Ti2N in P42/mnm, dissolved Sb, rich limits set by the pure elements or spontaneous vacancies, ignoring other compounds by r2SCAN meta-GGA (remark: this method missed its lab check; may not be converged with the cell's size; this route is in doubt) -> equilibrium activation energy Q for diffusion via Ti vacancies in the Ti-rich limit, measured from its lowest-energy site 4.20 eV, activation energy for Ti-vacancy-mediated diffusion at equilibrium under N-rich conditions, referenced to the most stable site 2.00 eV
cubic RuTi in #221, hafnium impurity atoms dissolved, rich limits set by the pure elements or spontaneous vacancies, ignoring other compounds by RPBE on r²SCAN geometries (remark: the same calculation in r2SCAN missed its lab check) -> activation energy for Ti-vacancy-mediated diffusion at equilibrium under Ru-rich conditions, referenced to the most stable site 4.38 eV, equilibrium activation energy Q for diffusion via Ti vacancies in the Ti-rich limit, measured from its lowest-energy site 5.86 eV